Formula  Symmetry  Functional  Result
LiMgTa<sub>4</sub>O<sub>12</sub>  Cmmm  r²SCAN  total magnetic moment per atom 0.00 μB per atom
La<sub>3</sub>InI<sub>3</sub>  Pm-3m  r2SCAN+rVV10  density ρ 5.62 g/cm³; E<sub>hull</sub> (compound itself excluded from the hull) 7 meV atom⁻¹; cohesive energy (E<sub>coh</sub>) 4.09 eV atom⁻¹; DOS(E<sub>F</sub>) 0.26 per eV per atom